BiTe (bismuth monotelluride) in Fm3̄m, +1.5% (001) biaxial strain, out-of-plane dimension fixed; OFR2; calculated band gap 0.0 eV
Cs₂NaFeBr₆ in Fm3̄m; r2SCAN (remark: not the ground state); net moment 0.5 μB per atom
CH₇P₇S₄ in Pc; LDA; mean electron mass 2.12 electron masses
Hf₄Te₅S in C2/m; PBEsol; energy of formation -0.9 eV per atom
KCaSn₂O₆ in Cmmm; r2SCAN; density of states within about 0.2 eV of the Fermi level 0.634 states/eV per atom
brookite TiO2 in Pbca, +1.8% shear strain between [001] and [100]; SevenNet-l3i5+D3(BJ) (machine-learned potential); energy relative to the unstrained cell 1.006 meV/atom; shear stress 1.651 GPa
BaPtCdGa2 in I-4m2, -2.25% uniaxial strain along [110]; r2SCAN; volume 23 Å³ per atom
Hf₂ZrTiN₄ in Pmmm; r2SCAN; volume 11 Å³ per atom
CdH₁₂TeO₉ in R3, using the MgH₁₂TeO₉ cell parameters; evGW0@r²SCAN; calculated smallest direct gap 6.910 eV
Cu2ZnTiS4 in Pmn21; HSE06; energy of formation -0.9 eV per atom
PtPd₃Ge₄ in Pm; r2SCAN; volume 16 Å³ per atom
Ag₄InGaAl₂S₈ in Amm2; LDA (remark: doubtful: it includes the strain energy of another functional's geometry); energy of formation -0.6 eV per atom
CoPd₂ in Cmcm, ↑↓↑↓ spin order; HSE06 (remark: doubtful); energy relative to the parallel start 109.4 meV per Co atom
FeRhPd in P4/nmm; MACE-MPA-0 (machine-learned potential); lowest optical phonon at the zone centre (negative if imaginary) 75.43 cm⁻¹
Li2O in Pnma, at 16 GPa; HSE06; lattice constant a 4.831 Å; lattice constant b 2.935 Å; lattice constant c 5.547 Å; density 2.523 g/cm³; mean distance to the nearest neighbour 1.862 Å; shortest distance from O to its first shell of neighbours 1.843 Å [experimental value: Li2O (Fm-3m) at ambient pressure: density = 2013 kg/m³ (298 K)]
Au2HgSiSSe3 in Cm; r2SCAN; volume 25 Å³ per atom